{"formula": "MFM capacitor at V = 0 (film: Pca21 Hf0.5Zr0.5O2 (001), both electrodes: Mo (110))", "case": "8 cation planes thick, ordered alloy, bcc Mo strained to fit the film, abrupt single-domain model, polarization counted from cubic fluorite, with 1/2 O removed and 1/2 F added for each outermost cation at its top interface", "xc": "TASK on r²SCAN+rVV10 geometries", "remark": "not checked against measurements; such voltages were far off in lab checks, mostly with the wrong sign", "built-in bias from the top-minus-bottom electron barrier difference at zero electric displacement [V]": 0.02}